{"compound": "tetragonal AgIn2NaTe4", "space_group": "I-42m, no. 121", "system": "(100) slab, slab thickness = 16.0 Å", "method": "r2SCAN+rVV10", "ionization energy [eV]": 4.92}
{"compound": "Li2O", "space_group": "Fm-3m", "system": "(311) surface, 9.7 Å film", "method": "HISS", "ionization energy [eV]": 5.62}